Calculated properties

Formula & Symmetry & System & Functional & VBM depth below vacuum [eV] \\
\hline
BaCuScTe3 & Cmcm & (130) surface & r2SCAN meta-GGA & 4.12 \\
LiBa4Mo2N7(110) & P2/c & - & r2SCAN meta-GGA & 2.68 \\
BaAg2GeTe4(010) & I222 & - & r2SCAN meta-GGA & 5.02 \\
TlAlSe2 & I4/mcm & (110) surface & r2SCAN meta-GGA & 4.98 \\
CdC4HO4N3·2H2O(100) & P21/c & - & r²SCAN+rVV10 & 7.74 \\
I-Cu2MoS4(001) & I-42m & - & r²SCAN+D4 & 5.93 \\
Ba3Bi2O8 & R-3m & (11-23) surface & r2SCAN meta-GGA & 5.94 \\
FeO(10-1) & C2/c & - & r²SCAN+U & 4.17 \\
TlSnS3 & P-1 & (01-1) surface & r2SCAN meta-GGA & 5.78 \\
HgAlI4(001) & P-1 & - & r²SCAN+rVV10 & 6.49 \\
YCrTeO6(10-12) & P-31c & - & r²SCAN+U & 5.35 \\
LaBiS3(100) & Pnma & - & r²SCAN+rVV10 & 5.74 \\